Formula & Symmetry & Functional & Average volume per atom [Å^3/atom] \\
\hline
MgZrNi$_4$ & F$\bar{4}$3m & LDA & 12.6 \\
La$_2$IrCuC & P4/mmm & N12 & 21.2 \\